La₂TiIr₄P₃ in P4̄m2, neutral Ti(Ir) center (site 3 of 3), 30-atom supercell
functional: r2SCAN meta-GGA
density of states within about 0.4 eV of the Fermi energy: 0.602 states/eV per atom

IrPtGe₄(110) slab in I4₁/amd, 8.4 Å thick film
functional: HSE06 hybrid DFT
remark: doubtful
density of states within about 0.2 eV of the Fermi energy: 0.346 states/eV per atom

Cr₂Al(101̄0) slab in P3̄m1, 7.0 Å thick film
functional: HISS
workfunction: 3.88 eV

TiS3 in P21/m, La substituting for Ti, 1 in 8
functional: DFT-LDA
total spin magnetic moment of the cell: 0.957 Bohr magnetons
largest local spin magnetic moment μ_spin: 0.083 Bohr magnetons

Ag7Cu in Cmmm
functional: EAM (force field)
bulk elastic modulus: 109 GPa

CaFe₂Si₂(101) slab in I4/mmm, 3.6 Å thick film
functional: PBEsol+DMFT
theoretical energy band gap: 0.00 eV

CaCu6Sb4 in P3
functional: EV93
density of states within about 0.4 eV of the Fermi energy: 0.373 states/eV per atom

MgZnS₂(112̄0) slab in P3m1, 5.8 Å thick film
functional: mBEEF
remark: doubtful: it includes the strain energy of another functional's geometry
specific surface energy: 0.53 J/m²

AuCu₃ in I4/mmm
functional: HSE06 hybrid DFT
theoretical energy band gap: 0.00 eV
experiment: AuCu3 (phase not stated): band gap 0 eV (metallic, no gap)

CaRuIrSi₂ in I4̄m2, neutral V(Ca) center, 25-atom supercell
functional: r2SCAN-L
density of states within about 0.4 eV of the Fermi energy: 0.402 states/eV per atom

lutetium(III) fluoride (LuF₃) in Pm3̄m
functional: r2SCAN meta-GGA
a: 4.265 Å

Ti₃Pt in Pm3̄n, Cd(Ti) center, dopant: Cd, 4.17%
functional: HSE12
density of states within about 0.4 eV of the Fermi energy: 0.631 states/eV per atom